Task: estimate the v2-sregTM result for the (10-10) surface of Mo2PtC (space group P-3m1) (5.0 Å film) (remark: doubtful).
Answer: density of states within about 0.2 eV of the Fermi energy 0.776 states/eV per atom